Calculated properties

Q: What does r2SCAN+U give for Ba3ZnFe2O9 (P-3m1, trigonal)?
A: The shortest Fe–O distance is 1.87 Å, the shortest Zn–O distance is 2.09 Å and the shortest Ba–O distance is 2.79 Å.

Task: estimate the r2SCAN shifted to the HSE06 gap result for K2TlZn2F7 (I4/mmm, tetragonal).
Answer: long-wavelength refractive index 1.61, ε_inf 2.58, real part of the complex refractive index at 589 nm 1.62, long-wavelength refractive-index anisotropy 0.005, birefringence Δn at 589 nm 0.007 and Abbe number 46